Calculated properties

According to DFT (LDA), germanium incorporated on the arsenic sublattice in a sheet of AsP (6.25% Ge) has a net spin moment of the cell of 1 μB and a largest spin moment on one atom of 0.446 μB.
According to BEEF-vdW, Y8CuAu5Zn2 (I4/mmm) has a density of states within about 0.4 eV of the Fermi level of 0.749 states/eV per atom.
At the DFT (r2SCAN) level, a LaRuSn(001) slab (C2/m, #12) (19.9 Å film) shows a work function of 2.78 eV.
According to hybrid DFT (HSE06), AgCdGaSe3 (Cc, #9) has a density of 5.517 g/cm³, a mean distance to the nearest neighbour of 2.481 Å, a lattice constant a of 7.378 Å, a lattice constant b of 12.58 Å, a lattice constant c of 7.378 Å and a β of the conventional cell of 112.1 °.